Simulation summary

Q: What does rVV10 give for Al2PAs (R-3m) (+1.6% biaxial strain in the (0001) plane)?
A: The DOS within ~0.2 eV of E_F is 0.355 states/eV per atom.